Computed values

| compound | symmetry | system | theory | remark | result |
|---|---|---|---|---|---|
| rhombohedral Mg2Cd3S3Te2 | R3m | -0.8% uniaxial strain along [11-20] | DFT (PBEsol) | - | lowest optical phonon at the zone centre (negative if imaginary) 23.00 cm⁻¹ |
| rhombohedral Ga8PAs5Sb2 | R3m | - | PET-OMAD-S+D3(BJ) (machine-learned potential) | - | lowest optical phonon at the zone centre (negative if imaginary) 27.44 cm⁻¹; mean lattice thermal conductivity at 300 K 13.49 W/(m K); lattice thermal conductivity across the c axis at 300 K 15.49 W/(m K); lattice thermal conductivity along the c axis at 300 K 9.472 W/(m K); mean lattice thermal conductivity at 300 K with a single isotope of each element 13.67 W/(m K) |
| monoclinic GeCu2O4 | C2/c | -1.2% uniaxial strain along [100] | DFT (PBEsol) | - | lowest optical phonon at the zone centre (negative if imaginary) 93.25 cm⁻¹ |
| trigonal BaMgAg2V2O8 | P-3 | +1.5% uniaxial strain along [1-100] | PET-OMAD-S (machine-learned potential) | - | lowest optical phonon at the zone centre (negative if imaginary) 27.56 cm⁻¹ |
| rhombohedral KCd2BO3BrCl | R3 | on the lattice of RbCd2BO3BrCl | HSE06 hybrid DFT | - | lowest optical phonon at the zone centre (negative if imaginary) 31.31 cm⁻¹ |
| trigonal CdHgZn2Se4 | P3m1 | at 2 GPa | HSE06 hybrid DFT | - | lowest optical phonon at the zone centre (negative if imaginary) 21.66 cm⁻¹ |
| trigonal CuLuSe2 | P3m1 | - | r2SCAN meta-GGA | doubtful | lowest optical phonon at the zone centre (negative if imaginary) 36.83 cm⁻¹ |
| trigonal Hf2ZrS4Se2 | P3m1 | - | r2SCAN+D3(BJ) | - | lowest optical phonon at the zone centre (negative if imaginary) 19.25 cm⁻¹ |